First-principles data

HSE06 + spin-orbit coupling gives p-type transport in Ca<sub>3</sub>BO<sub>3</sub>P (space group P6<sub>3</sub>/mmc) a Seebeck coefficient at 600 K (doping 1e+18 per cm³) of 832 μV/K, a Seebeck coefficient at 600 K (doping 1e+19 per cm³) of 634 μV/K, a Seebeck coefficient at 600 K (doping 1e+20 per cm³) of 435 μV/K and a Seebeck coefficient at 600 K (doping 1e+21 per cm³) of 237 μV/K.
HSE06 + spin-orbit coupling predicts that p-type transport in AlRuCoTi (space group F-43m) has a Seebeck coefficient at 600 K (doping 1e+18 per cm³) of 578 μV/K, a Seebeck coefficient at 600 K (doping 1e+19 per cm³) of 388 μV/K, a Seebeck coefficient at 600 K (doping 1e+20 per cm³) of 202 μV/K and a Seebeck coefficient at 600 K (doping 1e+21 per cm³) of 70 μV/K.
r2SCAN + spin-orbit coupling predicts that holes in MgS (space group P63mc) has a Seebeck coefficient at 600 K (doping 1e+18 per cm³) of 775 μV/K, a Seebeck coefficient at 600 K (doping 1e+19 per cm³) of 577 μV/K, a Seebeck coefficient at 600 K (doping 1e+20 per cm³) of 382 μV/K and a Seebeck coefficient at 600 K (doping 1e+21 per cm³) of 204 μV/K.
r2SCAN + spin-orbit coupling predicts that free carriers (electrons) in elpasolite LaNaCs<sub>2</sub>Cl<sub>6</sub> (space group Fm-3m) (remark: The electrons are so heavy that they may hop rather than move in bands, which the calculation assumes) has a Seebeck coefficient at 600 K (doping 1e+18 per cm³) of -928 μV/K, a Seebeck coefficient at 600 K (doping 1e+19 per cm³) of -730 μV/K and a Seebeck coefficient at 600 K (doping 1e+21 per cm³) of -329 μV/K.